First-principles data

According to HSE06, a Ga4NP2Sb(11-20) slab (P3m1, No. 156) (7.6 Å thick film) has a calculated minimum direct energy gap of 1.436 eV.
According to HISS, a LiBi3O4At2(110) slab (Amm2, No. 38) (7.9 Å thick film) has a calculated minimum direct energy gap of 2.017 eV.
At the HSE06 level, an arsenopyrite-type FeAsTe(100) slab (11.2 Å thick film) shows a calculated minimum direct energy gap of 1.493 eV.
According to sX-LDA, a (100)-cut slab of strontium trisulfide (ca. 13 Å thick, outermost sulfur exchanged for selenium) has a calculated minimum direct energy gap of 1.894 eV.
According to HISS, a sheet of Bi2Sb4Se4Te5 (Cm) (2 layers) has a calculated minimum direct energy gap of 0.609 eV.
At the r2SCAN level, an AlB2PAs2(100) slab (Imm2, No. 44) (8.8 Å thick film) shows a calculated minimum direct energy gap of 0.979 eV.
According to r2SCAN+D3(BJ), NbSe2I2 (C2/m, No. 12) has a calculated minimum direct energy gap of 1.250 eV.
According to HSEsol, a Cd3SSe2(10-10) slab (P63mc, No. 186) (3.7 Å thick film) has a calculated minimum direct energy gap of 2.608 eV.